DFT results

With r²SCAN, we obtain for Pd8ZnSb2 in Immm an antimony 5p occupation number per atom of 3.2 and an occupied Sb 5p band centre relative to EF of -4.69 eV. With r²SCAN, we obtain for LaRhSbO in #129 a lanthanum 5d occupation number per atom of 1.4, an occupied La 5d band centre relative to EF of -4.59 eV, a lanthanum 4f occupation number per atom of 0.2, an occupied La 4f band centre relative to EF of -3.63 eV, a rhodium 4d occupation number per atom of 8.4 and an occupied Rh 4d band centre relative to EF of -3.07 eV. With r²SCAN, we obtain for Ti4Pd4Au in I4/mmm a titanium 3d occupation number per atom of 2.8, an occupied Ti 3d band centre relative to EF of -1.80 eV, a palladium 4d occupation number per atom of 9.3, an occupied Pd 4d band centre relative to EF of -3.67 eV, a gold 5d occupation number per atom of 9.6 and an occupied Au 5d band centre relative to EF of -5.51 eV. With r²SCAN, we obtain for the Zr-Al compound Zr3Al in #139 a zirconium 4d occupation number per atom of 3.1, an occupied Zr 4d band centre relative to EF of -1.56 eV, an aluminum 3p occupation number per atom of 2.4 and an occupied Al 3p band centre relative to EF of -2.33 eV. With r²SCAN+rVV10, we obtain for LiBr7 (lithium bromide) in #2 a bromine 4p occupation number per atom of 5.1 and an occupied Br 4p band centre relative to the VBM of -2.08 eV. Calculations on Pr6Fe13Pb in I4/mcm with r²SCAN yield a lead 6p occupation number per atom of 3.1 and an occupied Pb 6p band centre relative to EF of -1.74 eV. Calculations on NaLa2PtO6 (sodium lanthanum platinum oxide) in #14 with r²SCAN yield a lanthanum 5d occupation number per atom of 1.1, an occupied La 5d band centre relative to EF of -2.98 eV, a lanthanum 4f occupation number per atom of 0.2, an occupied La 4f band centre relative to EF of -2.02 eV, a platinum 5d occupation number per atom of 7.3 and an occupied Pt 5d band centre relative to EF of -4.36 eV. With r²SCAN+rVV10, we obtain for C8H7BrN4 in Pca21 a carbon 2p occupation number per atom of 2.8, an occupied C 2p band centre relative to the VBM of -4.74 eV, a hydrogen 1s occupation number per atom of 0.7, an occupied H 1s band centre relative to the VBM of -5.51 eV, a nitrogen 2p occupation number per atom of 3.1 and an occupied N 2p band centre relative to the VBM of -4.34 eV. With r²SCAN, we obtain for Zr2OsPdSb2 (zirconium osmium palladium antimonide) in #122 a zirconium 4d occupation number per atom of 3.0, an occupied Zr 4d band centre relative to the VBM of -2.01 eV, an osmium 5d occupation number per atom of 7.3, an occupied Os 5d band centre relative to the VBM of -2.00 eV, a palladium 4d occupation number per atom of 9.2 and an occupied Pd 4d band centre relative to the VBM of -3.90 eV. Calculations on the Pt-Ag-Au compound PtAgAu4 in #36 with r²SCAN yield a platinum 5d occupation number per atom of 9.2, an occupied Pt 5d band centre relative to EF of -2.46 eV, a silver 4d occupation number per atom of 9.9, an occupied Ag 4d band centre relative to EF of -4.52 eV, a gold 5d occupation number per atom of 9.8 and an occupied Au 5d band centre relative to EF of -4.26 eV. Calculations on Rb2SrNb6Cl18 in R-3 with r²SCAN+rVV10 yield a rubidium 4p occupation number per atom of 6.0, an occupied Rb 4p band centre relative to the VBM of -11.02 eV, a niobium 4d occupation number per atom of 3.8, an occupied Nb 4d band centre relative to the VBM of -3.10 eV, a chlorine 3p occupation number per atom of 5.4 and an occupied Cl 3p band centre relative to the VBM of -4.26 eV. With r²SCAN, we obtain for Ca2TaPt4Ge3 (calcium tantalum platinum germanide) in #115 a germanium 4p occupation number per atom of 3.2 and an occupied Ge 4p band centre relative to EF of -3.88 eV. With r²SCAN, we obtain for the Ba-Pd-Ag-In compound BaPd2AgIn4 in #166 an indium 5s occupation number per atom of 1.3, an occupied In 5s band centre relative to EF of -5.56 eV, an indium 5p occupation number per atom of 2.2 and an occupied In 5p band centre relative to EF of -2.91 eV. Calculations on YIr2GeSi in #129 with r²SCAN yield a germanium 4p occupation number per atom of 2.8, an occupied Ge 4p band centre relative to EF of -4.22 eV, a silicon 3p occupation number per atom of 2.8 and an occupied Si 3p band centre relative to EF of -4.43 eV. Calculations on CoRu2Al3 in P4/mmm with r²SCAN yield a cobalt 3d occupation number per atom of 8.0, an occupied Co 3d band centre relative to EF of -1.63 eV, a ruthenium 4d occupation number per atom of 7.6, an occupied Ru 4d band centre relative to EF of -2.16 eV, an aluminum 3p occupation number per atom of 2.1 and an occupied Al 3p band centre relative to EF of -3.82 eV. With r²SCAN, we obtain for the La-Ni-In compound La3Ni2In3 in #12 an indium 5s occupation number per atom of 1.2, an occupied In 5s band centre relative to EF of -5.65 eV, an indium 5p occupation number per atom of 2.1 and an occupied In 5p band centre relative to EF of -1.89 eV.